{"compound": "Fr2KAlCl6", "space_group": "Fm-3m, #225", "method": "hybrid DFT (HSE06)", "calculated minimum direct energy gap [eV]": 5.990}